Calculated properties

1. AuMgKSe2 (space group P2/c): optB86b-vdW E_form -0.95 eV/atom
2. Mo3V3Ge2 (space group R32): PBEsol E_form -0.38 eV/atom
3. TaLi3O4 (space group C2/m): RPA@r2SCAN E_form -2.64 eV/atom
4. I8Br3Cl (space group P1): PET-OMat-S+D3(BJ) (machine-learned potential) E_form -0.50 eV/atom